CsAgPbF6 (space group P312), Ga substituting for Pb, 25% Ga; DFT (PBEsol); maximum site-projected spin moment 0.241 μ_B